First-principles data

| formula | case | theory | remark | result |
|---|---|---|---|---|
| F-terminated Si(100)-(2×1) (one F per dimer atom) | surface F atom (bonded to Si, and to Al of the adsorbate; level with the adsorbate-free surface's top heavy atom) beside reacted AlMe2Cl (split into CH3AlClF (with F from the slab, on F) and CH3 (on Si)), θ = 0.85 nm⁻² | r2SCAN on r2SCAN+rVV10 geometries | other products may be lower | Bader charge on F in the ground state -0.91 e; q_Bader(F) with the core hole (hole charge included) -0.12 e |
| (0001)-oriented crystalline SiO2 (α-quartz) with 9.7 geminal surface hydroxyls per nm² | F atom (bonded to O of the surface; accepting an H bond from O) of reacted F2 (split into FHO (with OH from the slab, with no bond to the surface) and F (on Si)), θ = 0.70 nm⁻² | r2SCAN on r2SCAN+rVV10 geometries | other products may be lower | Bader charge on F in the ground state -0.23 e |